BaCa2SbAs (P4mm, no. 99) was studied in hybrid DFT (HSE06), where its theoretical band gap equals 2.17 eV.